Calculated properties

crystal & space group & system & theory & remark & cleavage energy [J/m2] \\
\hline
Zr3TiSe8 & R-3m & sheet, 2 layers & r2SCAN+D3(BJ) & - & 0.35 \\
PtV2Se6 & C2/m & sheet, 1 layer & rVV10 & - & 0.50 \\
niobium oxide dibromide & #2 & two-dimensional structure, number of layers: 1 & r2SCAN+D3(BJ) & - & 0.24 \\
Ti2PS2 & #166 & two-dimensional structure, number of layers: 1 & r2SCAN+D3(BJ) & - & 0.50 \\
ordered W0.5Mo0.5S2 & #8 & two-dimensional structure, thickness of 2 layers & HSE06+D3 & - & 0.37 \\
TeAsI & P21/m & sheet, 4 layers & HSE06+D3 & - & 0.19 \\
AsSBr & #11 & two-dimensional structure, thickness of 2 layers & HSE06+D3 & - & 0.18 \\
Bi2Sb4Se4Te5 & #8 & two-dimensional structure, thickness of 2 layers & rVV10 & - & 0.43 \\
Hf2VTe6 & C2/m & sheet, 2 layers & rVV10 & - & 0.41 \\
LaTe2S & #63 & two-dimensional structure, thickness of 2 layers & r2SCAN+D3(BJ) & doubtful & 0.63 \\
HfZrS2Se2 & #11 & two-dimensional structure, number of layers: 1 & HSE06+D3 & - & 0.23 \\
tetragonal BiOCl & P4/nmm & sheet, 1 layer & LDA & - & 0.37 \\